compound, symmetry, theory, net moment [μB/atom]
α-Li3N, -, r2SCAN meta-GGA, 0.0
trigonal H3AsO3, P-3, r²SCAN+rVV10, 0.0